Zr3Au2In (space group P4/mmm), +2% uniaxial strain along [001] by r²SCAN-L (remark: doubtful) -> energy relative to the unstrained structure 1.581 meV per atom
MnFePtNi (space group Pmmm), at 3 GPa by PBEsol -> a 3.625 Å, b 3.646 Å, unit-cell parameter c 3.679 Å, volumetric mass density 12.45 g/cm3, mean distance to the closest neighbouring atom 2.571 Å, d$_{min}$(Pt–first shell) 2.571 Å
Sn₃SSeTe (space group C2), C2 ordering, 71% unlike pairs by r²SCAN+rVV10 (remark: doubtful: it includes the strain energy of another functional's geometry) -> E$_f$ -0.37 eV/atom
HfV$_2$N (space group P4/nmm) by r2SCAN -> average volume per atom 12.7 A^3/atom
Ga7AlTe2Se6 (space group P3m1), +1% uniaxial strain along [1-100] by rev-vdW-DF2 -> harmonic mean of the directional hole effective masses 0.165 m₀, energy relative to the unstrained structure 0.524 meV per atom, longitudinal stress in uniaxial tension (+) or compression (−) 0.758 GPa
Pb$_3$SnSe$_3$Te (space group Amm2), -3% biaxial strain in the (001) plane, other dimensions held by r2SCAN -> calculated electronic band gap 0.00 eV
HgCuBrI (space group P3m1) by PET-OMat-S (machine-learned potential) -> average volume per atom 33.2 A^3/atom
ScCu5Sb (space group P4/mmm) by r2SCAN -> average DOS within approximately ±0.2 eV of the Fermi level 0.454 states/eV per atom
Hg$_8$Ag (space group I4/mmm) by r2SCAN -> average DOS within approximately ±0.2 eV of the Fermi level 0.296 states/eV per atom
Cr$_4$FeCoAl$_6$ (space group Amm2) by r2SCAN (remark: not the ground state; doubtful) -> average DOS within approximately ±0.4 eV of the Fermi level 0.349 states/eV per atom, spin polarization ratio near the Fermi energy -41.67 %, maximum site-projected spin moment 2.982 μ_B
W$_2$Ge (space group P$\bar{3}$1m) by HSE06 -> calculated electronic band gap 0.00 eV
Sn₄SSeTe₂ (space group Cmmm) by revTPSS -> E$_f$ -0.34 eV/atom
C$_4$H$_{20}$Cl$_6$Ir$_2$O$_6$ (space group P$\bar{1}$) by rVV10 (remark: doubtful) -> harmonic mean of the directional hole effective masses 8.371 m₀
W$_3$Ti$_2$Si$_2$C$_7$ (space group R3m) by r2SCAN -> average DOS within approximately ±0.4 eV of the Fermi level 0.376 states/eV per atom
FeCoGa (space group I4mm) by SevenNet-0 (machine-learned potential) (remark: doubtful: it relaxed to a cell whose proportions differ from the given one's by over 8%) -> Hill shear modulus 37.56 GPa, Hill-averaged Young's modulus 103.7 GPa, C$_{11}$ 164.1 GPa, C$_{12}$ 145.9 GPa, C$_{13}$ 124.1 GPa, C$_{33}$ 177.3 GPa
TaNbN$_2$ (space group Pc) by LMBJ -> m$_e$* 0.49 m₀
CaTiH6 (space group R-3m) by WC (remark: doubtful: it relaxed to a cell whose proportions differ from the given one's by over 8%) -> wavenumber of the lowest-lying optical phonon at the Brillouin zone centre (negative if imaginary) -905.2 cm⁻¹
Hg$_5$ZnSe$_5$Te (space group P3) by WC (remark: doubtful: it includes the strain energy of another functional's geometry) -> E$_f$ -0.24 eV/atom
Sr$_3$Sc$_2$O$_7$ (space group I4/mmm), -0.75% biaxial strain in the (001) plane by r2SCAN -> lattice strain Δd/d$_0$ of the (001) planes 0.427 %
Li2O (space group Pnma), at 4 GPa by r2SCAN -> calculated electronic band gap 7.25 eV [experiment: Li2O (Fm-3m) at ambient pressure: band gap 8.0 eV (single crystal)]
TaNb$_3$B$_4$ (space group Pm$\bar{3}$m), +0.8% uniaxial strain along [110] by r2SCAN -> average volume per atom 12.2 A^3/atom
MoS$_2$ (space group R$\bar{3}$m), on the lattice of NbS2 by GFN1-xTB (tight binding) -> bulk modulus K 82 GPa [experiment: unstrained MoS2 (P63/mmc): bulk modulus 53.4 GPa]
Ti$_2$MnPt$_2$CuMg$_2$ (space group P$\bar{4}$m2) by r2SCAN -> average volume per atom 14.6 A^3/atom
BaIn$_2$SnO$_6$ (space group R$\bar{3}$), on the lattice of SrIn2SnO6 by DSH -> calculated electronic band gap 5.55 eV
Co2PtAl3 (space group P3m1) by SevenNet-0 (machine-learned potential) -> E$_f$ -0.19 eV/atom
Sn$_3$Si$_2$GeN$_8$ (space group Cm) by evGW0@PBEsol -> calculated electronic band gap 2.14 eV
PtPd$_2$Ga (space group P4/mmm) by PBEsol -> wavenumber of the lowest-lying optical phonon at the Brillouin zone centre (negative if imaginary) 105.0 cm⁻¹
Fe$_3$Co$_4$Ni$_3$ (space group P3m1) by r2SCAN -> volumetric mass density 8.710 g/cm3, mean distance to the closest neighbouring atom 2.466 Å, a 2.488 Å, unit-cell parameter c 20.61 Å, average nearest-neighbor distance at the 12-coordinate Ni site 2.485 Å
Cs2TaOBr5 (space group I4mm) by r2SCAN -> calculated direct band gap 2.345 eV
Mn3NbZn8 (space group P3m1) by r2SCAN -> total magnetic moment per atom 0.79 μB per atom
KHgN₃O₆ (space group R3, No. 146) by r2SCAN (remark: doubtful) -> harmonic mean of the directional hole effective masses 1.461 m₀
Zr$_3$AlSe (space group Cmcm), on the lattice of Zr3AlS by HSE06 -> calculated electronic band gap 0.00 eV